DFT results

Calculations on Nb2Rh2B3 (space group Pca21) with r²SCAN yield a volume of 11.4 A^3/atom.